compound & case & functional & remark & shortest interfacial Ni–Si bond, adsorbate Ni to surface Si [Å] & minimum Ni-Ni bond length between adsorbate and surface [Å] & shortest interfacial C–Ni bond, adsorbate C to surface Ni [Å] & shortest interfacial C–Si bond, adsorbate C to surface Si [Å] & maximum Ni-C bond length within the adsorbate [Å] & maximum C–C bond distance in the adsorbate [Å] \\
\hline
Ni(CH2CHCH2)2 on Ni/Si-terminated NiSi(111) with 2.6 preadsorbed N(CH3)2 per nm² & surface cell area 1.16 nm² & rev-vdW-DF2 & the layer rearranges into a higher form than its reference, and a lower one may exist & 2.28 & 2.70 & 2.09 & 1.95 & 2.27 & 1.47 \\